DFT results

orthorhombic TiMo2TaS8 (Pmm2, no. 25), substitutional chlorine on the sulfur site (next to 1 Mo and 2 Ti), 1-in-32 replacement by rev-vdW-DF2 → density of states within about 0.4 eV of the Fermi level 0.460 states/eV per atom
Sn2Si2Ge3C (R3m) by GGA-PBEsol (remark: doubtful: it includes the strain energy of another functional's geometry) → energy of mixing from SnSiGe2 and SnSiC2 in the R3m structure 122.8 meV/atom
orthorhombic NbMoIr2Si2 (Pmc21, no. 26) by GGA-PBEsol → density of states within about 0.4 eV of the Fermi level 0.548 states/eV per atom, spin polarisation near the Fermi level 2.39 %, largest spin moment on one atom 0.301 μB
monoclinic ordered Ge0.1875Si0.8125 (Cm, no. 8), neutral vacancy on the silicon sublattice (site 12 of 13), supercell size: 32 atoms, chemical potential limit: Ge-rich by GGA-PBE (remark: doubtful: it includes the strain energy of another functional's geometry) → defect formation energy 2.85 eV
rhombohedral yttrium oxide fluoride, (0001) surface plane, film thickness 18.8 Å by HSE06@PBE → electron affinity 1.23 eV
hexagonal TaMoS4 (P-6m2, no. 187) by PBE+D3(BJ) → energy of formation -1.08 eV/atom
orthorhombic indium(II) selenide (Pnnm, no. 58) by HSEsol → computed band gap 1.48 eV; vs observed: InSe (phase not stated): band gap 1.26 eV
monoclinic ordered TiGe0.5Si1.5 (C2, no. 5), (1 0 0) surface plane, film thickness 8.4 Å by r2SCAN meta-GGA → work function 4.24 eV
rhombohedral ordered InAl0.5Ga0.5O3 (R3, no. 146) by MACE-MPA-0 (machine-learned potential) → bulk modulus 180 GPa
orthorhombic NbPSe (Immm, no. 71), (1 0 0) surface plane, film thickness 5.1 Å by GGA-PBEsol → mean distance to the nearest neighbour 2.433 Å, distance between the film's outermost nuclei 4.133 Å, shortest distance between two atoms 2.202 Å
monoclinic ordered Ge0.5Si2.5N4 (Pm, no. 6), neutral vacancy on the nitrogen sublattice (site 5 of 8), supercell of 28 atoms by GGA-PBEsol (remark: doubtful) → net spin moment of the cell 0.433 μB, largest spin moment on one atom 0.168 μB
hexagonal LiCu2Cd (P63/mmc, no. 194), (10-10) surface plane, film thickness 3.7 Å by GGA-PBE → density of states within about 0.2 eV of the Fermi level 0.285 states/eV per atom